First-principles data

methylated amorphous SiO2 (a model of SiOCH), with 2.8 Si-CH3 and 1.4 OH per nm², methanethiol adsorbed, 1.45 nm² cell, gas at 10 Pa / transition-state theory on HSE06-D3(BJ)//r2SCAN+rVV10 (remark: not checked against measurements; one patch of a glass that a learned potential made; the slab may have a lower form) / base-10 logarithm of the equilibrium fractional coverage of the intact adsorbate at 250 °C, without reactions -6.1